r2SCAN+SOC gives MnFeIrSi (F-43m) a Mn orbital magnetic moment (spin quantization axis along [1 $\bar{1}$ 1]) of 0.038 μ_B and a Mn orbital magnetic moment (spin quantization axis along [110]) of 0.045 μ_B. r2SCAN gives triclinic B$_4$Bi$_2$Cu$_5$O$_{14}$ (P$\bar{1}$) (at a temperature of 300 K) a 90% thermal conductivity accumulation frequency at 100 nm grain size of 229 cm-1. r2SCAN with hybrid band edges gives the a-Ti$_{0.8}$Hf$_{0.2}$O$_2$/4H-SiC interface (remark: a learned potential made the glass; this method failed a lab check: barrier for electrons) a ΔE$_c$ (barrier for electrons) of -0.436 eV. r2SCAN predicts that orthorhombic CoIrPd (Pmmn) has an unsigned quadrupole coupling constant (QCC) of Ir of 115 MHz, a highest Ir NQR frequency of 57.6 MHz, an EFG asymmetry parameter η at the Pd site of 0.93 and a highest Pd NQR frequency of 3.75 MHz. r2SCAN+rVV10 predicts that Sb(0001) on YOF(0001) (rhombohedral oxyfluoride structure) has an interfacial distance of 2.95 Å. r2SCAN+SOC predicts that monoclinic Co$_4$MnNi$_8$ (C2/m) has a magnetic anisotropy constant K of 0.46 MJ/m³, a magnetocrystalline anisotropy (MCA) of 0.031 meV per magnetic atom, a magnetic anisotropy field H$_K$ of 0.84 T, a magnetic hardness parameter κ of 0.56 and a BH_max limit of 369 kJ/m³. r2SCAN with HSE06 band edges gives a Mn dopant on a Pb site in monoclinic O$_8$Pb$_5$S (P2$_1$/c) (Wyckoff 4e, fractional coordinates (0.38, 0.06, 0.62), defect formation energy minimized over allowed chemical potentials) (remark: further charges may be stable) a defect formation energy ΔH$_D$,q (q = +2, E$_F$ = E$_V$) of -0.96 eV, a defect formation energy ΔH$_D$,q (q = +1, E$_F$ = E$_V$) of -0.16 eV and a defect formation energy ΔH$_D$,q (q = 0, E$_F$ = E$_V$) of 1.07 eV. r2SCAN+rVV10 predicts that monoclinic Br$_4$Cl$_3$Rb$_8$ (C2/m) has an E$_{hull}$ of 31 meV atom⁻¹, an E$_{coh}$ of 3.04 eV/atom and a mass per unit volume of 3.02 g/cc. r2SCAN+rVV10 gives 189Os Mössbauer spectroscopy of triclinic Br$_5$KNOOs (P$\bar{1}$) an osmium nuclear quadrupole coupling e²Qq of -22.18 mm/s, an EFG tensor eigenvalue V$_{zz}$ for Os of -31.1 ×10²¹ V/m² and an EFG asymmetry parameter η at the Os site of 0.02. r2SCAN predicts that tetragonal Au$_4$Mg (I4/m) has an unsigned quadrupole coupling constant (QCC) of Au of 73.1 MHz and a highest Au NQR frequency of 41.3 MHz. r2SCAN predicts that tetragonal Ca$_2$Pt$_3$Si$_4$Ta (P$\bar{4}$m2) has an unsigned quadrupole coupling constant (QCC) of Ta of 302 MHz and a highest Ta NQR frequency of 64.6 MHz. r2SCAN+rVV10 with HSE06 band edges predicts that Re(0001) deposited on berlinite-structured AlPO$_4$(10$\bar{1}$2) has a Schottky barrier to the conduction band of 2.81 eV.